Crystal & Case & Method & Remark & Ga 1s BE shift (initial state only) vs. mean Ga BE of the defect-free film [eV] & Ga 1s binding energy shift without final-state effects, relative to the same atom in the absence of the defect [eV] \\
\hline
amorphous Ga-Zn oxide (Ga:Zn = 1:1) & Ga atom (neighbours O at 1.84, 1.90 and 1.90 Å; H at 1.59 Å; nearest metal Ga at 2.95 Å; 1.59 Å from the defect) at an O vacancy holding one H (charge +1; as H on metal; the missing O was bonded to 1 Ga and 3 Zn; nearest metals Ga at 1.9 Å, Zn at 2.1 Å, Zn at 2.7 Å, Ga at 2.8 Å and Zn at 3.1 Å) & DFT-r2SCAN & not checked against measurements; a learned potential made the glass; without the cell's charged background, about 0.2 eV higher per unit of positive charge; with the core hole its sign may differ & 0.65 & 0.43 \\
amorphous ternary oxide containing gallium and zinc in a mole ratio of 5 to 1 & Ga atom (bonded to 4 O; 2.71 Å from the defect) at an O vacancy (charge +2; the missing O was bonded to 3 Ga; nearest metals Ga at 1.7 Å, Ga at 2.4 Å, Ga at 2.7 Å, Ga at 2.9 Å and Ga at 3.2 Å) & DFT-r2SCAN & not checked against measurements; a learned potential made the glass; without the cell's charged background, about 0.2 eV higher per unit of positive charge; with the core hole its sign may differ & 0.14 & 0.29 \\
amorphous In-Ga-Zn-O (In:Ga:Zn = 1:3:6) & Ga atom (bonded to 4 O; 3.98 Å from the defect) at an O vacancy holding one H (charge -1; as H on metal; the missing O was bonded to 2 Ga and 2 Zn; nearest metals Zn at 1.8 Å, Zn at 2.2 Å, Ga at 2.7 Å, Ga at 3.1 Å and Ga at 3.4 Å) & DFT-r2SCAN & not checked against measurements; a learned potential made the glass; it may ionize in a larger cell; metals trap two of the electrons, and in HSE06 such forms are almost never as stable as charge +1; without the cell's charged background, about 0.2 eV higher per unit of positive charge; with the core hole its sign may differ & 0.01 & -0.34 \\
amorphous ternary oxide containing gallium and zinc in a mole ratio of 1 to 5 & Ga atom (bonded to 5 O; 2.75 Å from the defect) at an O vacancy holding two H (charge +2; as one H on metal and a hydroxyl; the missing O was bonded to 4 Zn; nearest metals Zn at 1.9 Å, Zn at 2.0 Å, Zn at 2.4 Å, Zn at 2.7 Å and Zn at 3.5 Å) & DFT-r2SCAN & not checked against measurements; a learned potential made the glass; without the cell's charged background, about 0.2 eV higher per unit of positive charge; with the core hole its sign may differ & 0.22 & 0.00 \\
amorphous In-Ga-Zn-O (In:Ga:Zn = 2:3:1) & Ga atom (bonded to 5 O; 3.65 Å from the defect) at interstitial H (charge +1; as a hydroxyl; nearest metals Ga at 2.5 Å, Zn at 2.6 Å, Zn at 2.8 Å, In at 2.9 Å and In at 2.9 Å) & DFT-r2SCAN & not checked against measurements; a learned potential made the glass; without the cell's charged background, about 0.2 eV higher per unit of positive charge; with the core hole its sign may differ & 0.24 & 0.12 \\
amorphous In-Ga-Zn oxide (In:Ga:Zn = 1:2:1) & Ga atom (bonded to 5 O; 2.99 Å from the defect) at interstitial H (charge -1; as a hydroxyl; nearest metals In at 2.6 Å, In at 2.6 Å, Ga at 2.7 Å, Ga at 2.8 Å and Ga at 3.0 Å) & DFT-r2SCAN & not checked against measurements; a learned potential made the glass; metals trap two of the electrons, and in HSE06 such forms are almost never as stable as charge +1; includes a lasting rearrangement of the glass; without the cell's charged background, about 0.2 eV higher per unit of positive charge; with the core hole its sign may differ & 0.04 & 0.54 \\
amorphous ternary oxide containing indium and gallium in a mole ratio of 1 to 5 & Ga atom (bonded to 5 O; 3.90 Å from the defect) at an O vacancy holding one H (charge -1; as H on metal; the missing O was bonded to 3 Ga; nearest metals Ga at 1.9 Å, Ga at 2.1 Å, Ga at 2.2 Å, Ga at 3.2 Å and Ga at 3.3 Å) & DFT-r2SCAN & not checked against measurements; a learned potential made the glass; metals trap two of the electrons, and in HSE06 such forms are almost never as stable as charge +1; without the cell's charged background, about 0.2 eV higher per unit of positive charge; with the core hole its sign may differ & -0.26 & 0.03 \\
amorphous In-Ga-Zn oxide (In:Ga:Zn = 1:1:2) & Ga atom (bonded to 4 O; 2.80 Å from the defect) at interstitial H (charge -1; as a hydroxyl; nearest metals Ga at 2.3 Å, Zn at 2.5 Å, Ga at 2.5 Å, Ga at 2.8 Å and Zn at 3.0 Å) & DFT-r2SCAN & not checked against measurements; a learned potential made the glass; metals trap two of the electrons, and in HSE06 such forms are almost never as stable as charge +1; includes a lasting rearrangement of the glass; without the cell's charged background, about 0.2 eV higher per unit of positive charge; with the core hole its sign may differ & -0.16 & -0.15 \\